Calculated properties

1. NbV2Si6 in C222: r²SCAN modulus of elasticity in shear 154 GPa, Young's modulus 362 GPa, Poisson ratio 0.17, crystallographic density Dx 5.06 g cm⁻³, bulk modulus 184 GPa, universal anisotropic index 0.05
2. C4H4Cl4O3 in P21/c: r²SCAN+rVV10 density of states effective mass for electrons 24 m₀, effective density of states in the conduction band at 300 K 3e+21 cm^-3, E_CB2 − E_CB1 0.00 eV, hole effective mass 21 m₀, mdh* 19 m₀, effective density of states for holes at T = 300 K 2e+21 cm^-3
3. VFeMg14O16 in Pmmm, #47: r²SCAN mean local plus induced spin moment per Fe atom 3.88 Bohr magnetons, mean local plus induced spin moment per V atom 2.89 Bohr magnetons
4. Ga3Co3Ge in R-3m, #166: r²SCAN Drude plasma frequency 5.41 eV, vF,rms 5.94 ×10⁵ m/s, interconnect figure of merit ρλ 10.9 ×10⁻¹⁶ Ω m², minimum plasma frequency 5.30 eV, plasma frequency along the direction where it is highest 5.46 eV, ρλ product along the best axis 10.8 ×10⁻¹⁶ Ω m²
5. Tl3CsF6 in P2_1/c, #14: r²SCAN average QTAIM charge of Cs 0.92 e, average QTAIM charge of Tl 1.21 e, average QTAIM charge of F -0.76 e
6. C12H14N2O4S in Pc, #7: r²SCAN+rVV10 electron band mass 9.50 m₀
7. Pt3NiBa2Sb4 in P-4m2, #115: r²SCAN imaginary part of the dielectric constant due to interband transitions at 3 eV 8.5, imaginary part of the dielectric constant due to interband transitions at 5 eV 8.0
8. Cu3Zr2 in P4/nmm, #129: r²SCAN formation energy per atom -0.12 eV per atom